DFT results

Crystal & Space group & Method & Result \\
\hline
La2Ir4GeAs3 & P-4m2 & r²SCAN & unscreened plasma energy of the conduction electrons 3.55 eV; unscreened plasma energy (minimum over polarisation directions) 2.66 eV; position of the lowest plasmon resonance 17.84 eV; opaque-surface solar absorptance α_sol 50 %; T_vis of a 10 nm film 32 %; hyperbolic window width 0.00 eV \\
YOsH5 & Cmcm & r²SCAN & binding energy per atom relative to free atoms (SOC included) 3.85 eV/atom \\
AuSbS2 & C2/c & r2SCAN+rVV10 & theoretical band-gap energy 1.2 eV \\
YMn2GeSi & I4mm & r²SCAN & ΔHf -0.6 eV/atom \\